We ran PBEsol+DMFT on a (001)-oriented TaV2N surface (C2/m, monoclinic) (slab thickness = 11.2 Å) and found that its computed energy gap is 0.0 eV.
We ran HSE06 on a platinum substitutional on gallium in zinc-blende GaN (substitution level 1/27) and found that its computed largest energy gap near the Fermi level is 1.567 eV, its computed occupied-unoccupied gap is 1.567 eV, its total spin magnetic moment of the cell is 3 Bohr magnetons and its largest local spin magnetic moment μ_spin is 1.434 Bohr magnetons. As measured, undoped GaN (zincblende, F-43m) has a band gap of 3.3 eV (0 K, direct).
We ran SCAN+rVV10 on Mg4Ag8Ga4OF27 (Pm) and found that its computed largest energy gap near the Fermi level is 1.487 eV and its computed occupied-unoccupied gap is 0.291 eV.
We ran LDA on a tin substitutional on aluminum in hexagonal CsAlF4 (substitution level 1/6) and found that its total spin magnetic moment of the cell is 1 Bohr magnetons and its largest local spin magnetic moment μ_spin is 0.345 Bohr magnetons.